We ran r2SCAN meta-GGA on an O atom (bonded to 3 Ga; 2.55 Å from the defect) at interstitial H (charge +1; as a hydroxyl; nearest metals Zn at 2.2 Å, Ga at 2.4 Å, Zn at 2.6 Å, Zn at 2.7 Å and In at 2.7 Å) in a-InGaZnO₄ (cooling rate 270 K/ps) (remark: not checked against measurements; a learned potential made the glass; without the cell's charged background, about 0.2 eV higher per unit of positive charge; with the core hole its sign may differ) and found that its initial-state chemical shift of the O 1s binding energy from its mean in the defect-free film is 0.25 eV and its change in the atom's initial-state O 1s binding energy on introducing the defect is 0.16 eV.